compound & space group & system & theory & remark & result \\
\hline
alpha-Al$_2$O$_3$ & R$\bar{3}$c & Ge-Zr pair (Ge$_{Al}$–Zr$_{Al}$), charge -1, spin 1/2, about C3 symmetry, nucleus: O with 4 Al at 1.86 to 1.98 Å, 3.03 Å from the atom with the most spin, mean of 3 alike & r2SCAN on HSE06 geometries & in a test radical the isotropic part was over 25% off the all-electron value & a$_{iso}$(¹⁷O) -19.4 MHz; ¹⁷O anisotropic hfi parameter (A∥ − a)/2 -2.50 MHz \\
o-HfO$_2$ & Pca2$_1$ & Sr-vacancy pair (Sr$_{Hf}$–V$_{O}$), charge +1, spin 1/2, on the O site with 3 Hf at a mean 2.10 Å, about C1 symmetry, nucleus: O with 3 Hf at 2.12 to 2.16 Å and 1 Sr at 2.72 Å, 2.66 Å from the atom with the most spin & r2SCAN on HSE06 geometries & this charge is never the stable one; the electron may be partly the host's own; in a test radical the isotropic part was over 25% off the all-electron value & a$_{iso}$(¹⁷O) -7.39 MHz; ¹⁷O anisotropic hfi parameter (A∥ − a)/2 -4.58 MHz \\
monoclinic ZrO2 & P21/c & Tc on Zr's site, charge +2, spin 1/2, about C1 symmetry, nucleus: O with 1 Tc at 2.15 Å, 3 Zr at 2.18 to 2.31 Å and 2 O at 2.38 to 2.44 Å, 2.15 Å from the atom with the most spin & PBEsol on HSE06 geometries & - & a$_{iso}$(¹⁷O) 0.92 MHz; ¹⁷O anisotropic hfi parameter (A∥ − a)/2 1.96 MHz; electric quadrupole interaction constant eQV_zz/h of O-17 -3.67 MHz; Voronoi spin population of the atom 0.001 electrons \\